Calculated properties

The N-Ta pair (N_O–Ta_Hf) in ferroelectric orthorhombic HfO2 (charge +1, spin 1/2, on the O site with 3 Hf at a mean 2.10 Å, about C1 symmetry, nucleus: Hf with 6 O at 2.03 to 2.24 Å and 1 N at 2.25 Å, 2.25 Å from the atom with the most spin) was studied in PBEsol on HSE06 geometries (remark: the electron may be partly the host's own), where its spin density integrated over the atom's Voronoi cell equals -0.005 electrons.
Within HSE06, Sc on Si's site in 3C-SiC (space group F-43m) (3C polytype, charge 0, spin 1/2, about C3v symmetry, nucleus: Si with 4 C at 1.88 to 1.89 Å, 3.3 Å from the atom with the most spin, mean of 3 alike) is found to have a spin density integrated over the atom's Voronoi cell of -0.001 electrons and a spin-up minus spin-down p occupation in the atom's PAW sphere of -0.001 electrons.